When Au1 P1 Zr2 [Amm2] is calculated with DFT-PBEsol, the computed bandgap is 0.0 eV.
We ran DFT-HSE06 on Mg1 Pb1 S4 Sr2 [P2/m] and found that its computed bandgap is 2.9 eV.